SnSSe, 2D slab, ε = +2.4% along the shortest lattice translation, zero transverse strain; PBEsol (remark: doubtful); E_vac − E_VBM 6.37 eV
gallium(II) selenide, 2D slab, constrained to the GaS lattice; HSE06@PBE; E_vac − E_VBM 6.12 eV